DFT results

Crystal  Symmetry  Functional  Result
C4H16Ga2MnN4S4  C2/c  r2SCAN+rVV10  bulk modulus B 23 GPa
HoCu4Au  F-43m  DFT (r2SCAN)  L* value 76; CIELAB a* -8; CIELAB b* (+ yellow, − blue) -6; C* 11